Simulation summary

Q: What does r²SCAN+rVV10 give for GaNb₄Se₉ (P3m1)?
A: The magnetic moment per atom is 0.00 Bohr magnetons per atom.